{"formula": "a shorted capacitor of tetragonal (P4mm) BaTiO3 (001) between Ni-ended NiAl(001) electrodes", "case": "17 cation planes thick, ending in BaO, CsCl-type NiAl strained to fit the film, abrupt single-domain model", "xc": "PBEsol in Quantum ESPRESSO on r2SCAN+rVV10 geometries", "remark": "the same calculation in HSE06 missed its lab check", "electron barrier height for polarization directed away from the interface [eV]": 0.54, "electron SBH at the interface on the head side of the polarization vector [eV]": 0.36, "p-type SBH (polarization away from the interface) [eV]": 1.28, "EF − EV at the interface that the polarisation points towards [eV]": 1.46}